Simulation summary

At the DFT-r2SCAN level, an O atom (bonded to 2 Ga and 1 Zn; to 2 Ga without the defect; 3.68 Å from the defect) at interstitial H (charge +1; as a hydroxyl; nearest metals Ga at 2.5 Å, In at 2.7 Å, Zn at 2.7 Å, Zn at 2.7 Å and Zn at 2.9 Å) in amorphous oxide with a metal composition of In:Ga:Zn = 1:1:2 (remark: such values missed their lab check; a learned potential made the glass) shows a ¹⁷O C_Q of 5.63 MHz and an asymmetry parameter η of the electric field gradient tensor of 0.57.
At the DFT-r2SCAN level, an O atom (bonded to 2 In and 2 Ga at 1.83 to 2.22 Å) in amorphous In-Ga-Zn oxide (In:Ga:Zn = 3:2:1) (defect-free, quenched sample 5) (remark: such values missed their lab check; a learned potential made the glass) shows a ¹⁷O C_Q of -3.01 MHz and an asymmetry parameter η of the electric field gradient tensor of 0.24.
According to LAK on r²SCAN geometries, an O atom (bonded to 1 In, 1 Ga and 2 Zn; 2.95 Å from the defect) at an O vacancy (charge +2; the missing O was bonded to 1 In, 1 Ga and 1 Zn; nearest metals Ga at 2.4 Å, In at 2.5 Å, Zn at 2.6 Å, Ga at 2.8 Å and Zn at 3.3 Å) in InGaZnO4 in a low-density amorphous state at 5.24 g/cm³ (remark: such values missed their lab check; a learned potential made the glass) has a ¹⁷O C_Q of 2.88 MHz.
At the HSE06 on r²SCAN geometries level, an O atom (bonded to 4 Zn; 3.16 Å from the defect) at an O vacancy holding one H (charge -1; as H on metal; the missing O was bonded to 4 Zn; nearest metals Zn at 1.8 Å, Zn at 1.8 Å, Zn at 2.0 Å, Zn at 2.2 Å and Ga at 3.1 Å) in a-Ga-Zn-O (cation ratio Ga:Zn = 1:2) (remark: such values missed their lab check; a learned potential made the glass; it may ionize in a larger cell; metals trap two of the electrons, and in HSE06 such forms are almost never as stable as charge +1) shows a ¹⁷O C_Q of -2.56 MHz.
At the HSE06 on r²SCAN geometries level, an O atom (bonded to 3 In and 1 Ga at 1.99 to 2.48 Å) in amorphous oxide with a metal composition of In:Ga:Zn = 10:1:1 (quenched structure 6, no defects) (remark: such values missed their lab check; a learned potential made the glass; the sign means little, as η is near 1) shows a ¹⁷O C_Q of -3.15 MHz.
At the DFT-r2SCAN level, an O atom (bonded to 4 In at 2.14 to 2.27 Å) in a-In-Zn-O (cation ratio In:Zn = 5:1) (quenched structure 6, no defects) (remark: such values missed their lab check; a learned potential made the glass) shows a ¹⁷O C_Q of 0.91 MHz and an asymmetry parameter η of the electric field gradient tensor of 0.76.
According to HSE06 on r²SCAN geometries, an O atom (bonded to 2 In, 1 Ga and 1 Zn at 2.06 to 2.22 Å) in amorphous oxide with a metal composition of In:Ga:Zn = 2:3:1 (quenched structure 8, no defects) (remark: such values missed their lab check; a learned potential made the glass) has a ¹⁷O C_Q of -1.96 MHz.
According to DFT-r2SCAN, an O atom (bonded to 1 In and 3 Zn at 1.98 to 2.07 Å) in a-In-Zn-O (cation ratio In:Zn = 1:3) (quenched structure 5, no defects) (remark: such values missed their lab check; a learned potential made the glass) has a ¹⁷O C_Q of 3.71 MHz and an asymmetry parameter η of the electric field gradient tensor of 0.74.